First-principles data

Task: estimate the HSE06 on r2SCAN geometries result for an In atom (bonded to 5 O; 2.83 Å from the defect) at interstitial H (charge +1; as a hydroxyl; nearest metals Zn at 2.5 Å, Zn at 2.6 Å, Zn at 2.6 Å, In at 2.6 Å and In at 2.8 Å) in a-InZnO (In:Zn = 1:1) (remark: such values missed their lab check, which had only other elements; a learned potential made the glass; the sign means little, as η is near 1).
Answer: quadrupole coupling C_Q of ¹¹⁵In -268 MHz

Task: estimate the r2SCAN result for an In atom (bonded to 6 O; 3.15 Å from the defect) at interstitial H (charge +1; as a hydroxyl; nearest metals In at 2.6 Å, Ga at 2.6 Å, In at 2.7 Å, In at 3.1 Å and In at 3.2 Å) in a-InGaZnO (In:Ga:Zn = 2:1:3) (remark: such values missed their lab check, which had only other elements; a learned potential made the glass; includes a lasting rearrangement of the glass).
Answer: quadrupole coupling C_Q of ¹¹⁵In 264 MHz and field-gradient asymmetry η 0.76

Task: estimate the LAK on r2SCAN geometries result for an In atom (bonded to 6 O; 3.68 Å from the defect) at an O vacancy holding one H (charge -1; as H on metal; the missing O was bonded to 3 Ga; nearest metals Ga at 1.6 Å, In at 2.2 Å, Ga at 2.3 Å, Ga at 2.9 Å and Ga at 3.4 Å) in a-InGaO (In:Ga = 1:2) (remark: such values missed their lab check, which had only other elements; a learned potential made the glass; metals trap two of the electrons, and in HSE06 such forms are almost never as stable as charge +1; the sign means little, as η is near 1).
Answer: quadrupole coupling C_Q of ¹¹⁵In 74 MHz

Task: estimate the LAK on r2SCAN geometries result for an In atom (bonded to 5 O; to 6 O without the defect; 2.45 Å from the defect) at interstitial H (charge +1; as a hydroxyl; nearest metals In at 2.5 Å, Ga at 2.5 Å, Zn at 2.9 Å, In at 2.9 Å and In at 3.1 Å) in a-InGaZnO (In:Ga:Zn = 5:1:3) (remark: such values missed their lab check, which had only other elements; a learned potential made the glass; includes a lasting rearrangement of the glass).
Answer: quadrupole coupling C_Q of ¹¹⁵In 262 MHz

Q: What does r2SCAN give for an In atom (bonded to 4 O; 3.97 Å from the defect) at an O vacancy (charge 0; the missing O was bonded to 2 In and 1 Ga; nearest metals Ga at 1.5 Å, In at 1.7 Å, In at 2.2 Å, Ga at 3.3 Å and Ga at 3.5 Å) in a-InGaZnO (In:Ga:Zn = 1:1:2) (remark: such values missed their lab check, which had only other elements; a learned potential made the glass)?
A: The quadrupole coupling C_Q of ¹¹⁵In is 272 MHz and the field-gradient asymmetry η is 0.82.

Task: estimate the HSE06 on r2SCAN geometries result for an In atom (with a share of the trapped electrons; neighbours O at 2.07, 2.18, 2.34 and 2.47 Å; nearest metal Ga at 2.64 Å; 1.81 Å from the defect) at an O vacancy (charge 0; the missing O was bonded to 1 In, 1 Ga and 1 Zn; nearest metals Ga at 1.5 Å, In at 1.8 Å, Zn at 2.5 Å, Ga at 3.3 Å and Ga at 3.5 Å) in amorphous In-Ga-Zn oxide (In:Ga:Zn = 1:4:1) (remark: such values missed their lab check, which had only other elements; a learned potential made the glass).
Answer: quadrupole coupling C_Q of ¹¹⁵In -398 MHz and field-gradient asymmetry η 0.70

Task: estimate the LAK on r2SCAN geometries result for an In atom (bonded to 7 O; 3.95 Å from the defect) at an O vacancy with one H 2.5 Å away (charge -1; as H on metal; the missing O was bonded to 3 In; the metals nearest to the vacant site are In at 1.9 Å, In at 2.2 Å, In at 2.4 Å, In at 2.5 Å and Ga at 3.6 Å) in a-InGaZnO (In:Ga:Zn = 5:1:6) (remark: such values missed their lab check, which had only other elements; a learned potential made the glass; it may ionize in a larger cell; metals trap two of the electrons, and in HSE06 such forms are almost never as stable as charge +1; includes a lasting rearrangement of the glass).
Answer: quadrupole coupling C_Q of ¹¹⁵In -172 MHz

Q: What does r2SCAN give for an In atom (bonded to 6 O; 3.26 Å from the defect) at interstitial H (charge -1; as a hydroxyl; nearest metals Ga at 2.4 Å, In at 2.7 Å, In at 2.7 Å, In at 2.9 Å and In at 3.1 Å) in a-InGaZnO (In:Ga:Zn = 4:1:1) (remark: such values missed their lab check, which had only other elements; a learned potential made the glass; metals trap two of the electrons, and in HSE06 such forms are almost never as stable as charge +1; includes a lasting rearrangement of the glass)?
A: The quadrupole coupling C_Q of ¹¹⁵In is 121 MHz and the field-gradient asymmetry η is 0.21.

Task: estimate the r2SCAN with semicore states result for an In atom (bonded to 5 O at 2.08 to 2.18 Å) in a-InGaO (In:Ga = 1:1) (non-defective cell, melt-quench realization 5) (remark: such values missed their lab check, which had only other elements; a learned potential made the glass).
Answer: quadrupole coupling C_Q of ¹¹⁵In -199 MHz

Task: estimate the LAK on r2SCAN geometries result for an In atom (bonded to 6 O; 3.80 Å from the defect) (the higher in coupling of 2 such) at an O vacancy holding one H (charge +1; as H on metal; the missing O was bonded to 3 In; nearest metals In at 2.0 Å, In at 2.3 Å, In at 3.4 Å, In at 3.6 Å and In at 3.8 Å) in a-InZnO (In:Zn = 2:1) (remark: such values missed their lab check, which had only other elements; a learned potential made the glass).
Answer: quadrupole coupling C_Q of ¹¹⁵In -116 MHz

Q: What does r2SCAN with semicore states give for an In atom (bonded to 6 O at 2.08 to 2.48 Å) in amorphous In2O3 (defect-free, quenched sample 5) (remark: such values missed their lab check, which had only other elements; a learned potential made the glass)?
A: The quadrupole coupling C_Q of ¹¹⁵In is 239 MHz.

Q: What does r2SCAN give for an In atom (bonded to 5 O; to 6 O without the defect; 2.65 Å from the defect) at an O vacancy holding two H (charge +2; as one H on metal and a hydroxyl; the missing O was bonded to 3 In and 1 Zn; nearest metals Zn at 1.7 Å, In at 2.0 Å, In at 2.6 Å, In at 3.0 Å and In at 3.6 Å) in a-InZnO (In:Zn = 1:3) (remark: such values missed their lab check, which had only other elements; a learned potential made the glass; the sign means little, as η is near 1)?
A: The quadrupole coupling C_Q of ¹¹⁵In is 191 MHz and the field-gradient asymmetry η is 0.90.